TiNiAl₂ [P3m1], zinc on the nickel site (Zn_{Ni}), on 1 of 9 sublattice sites; hybrid DFT (HSE06); substitutional energy 1.1 eV
GaSI [Pmn21]; M06-SX; computed largest eigenvalue gap in the neighborhood of the Fermi level 2.393 eV; computed gap between the highest occupied and lowest unoccupied levels 2.393 eV
TiPtPdAu [I4̄m2]; mBEEF; computed E_gap 0.0 eV
Fe₄Ir, (110)-oriented film, approx. thickness: 9 Å, orientation: {310} (parent cubic basis), substitution: Mo for outermost Fe; DFT (PBEsol); electron work function 3.9 eV
HfZrCuSi4 [Cmcm], (001) surface, 7.3 Å film; DFT (r2SCAN); electron work function 4.4 eV
RhPtCu4 [P4/mmm]; PET-OMat-S (machine-learned potential) (remark: without LO-TO splitting); ω_max(Γ) 245 cm⁻¹
AgHg₂BSe₄ (100) surface [I4̄], 8.6 Å slab; r2SCAN+D4 (remark: doubtful: it includes the strain energy of another functional's geometry); surface energy σ 0.4 J m⁻²
Cu₃AsTe₄ [I4̄2m], germanium on the arsenic site (Ge_{As}), on 1 of 4 sublattice sites; hybrid DFT (HSE06); mean density of states in a window of roughly ±0.4 eV centred on EF 0.210 states/eV per atom
HfNb5C3N3 [P3m1]; N12; mean density of states in a window of roughly ±0.4 eV centred on EF 0.341 states/eV per atom
CaAu10Cu2 [P-1]; OFR2; mean density of states in a window of roughly ±0.4 eV centred on EF 0.281 states/eV per atom
HfNiSi2 [P4/nmm]; PBEsol+DMFT; computed E_gap 0.0 eV
K4AgCl5 [I4], (100) surface, 14.3 Å film; DFT (r2SCAN); computed E_gap 3.6 eV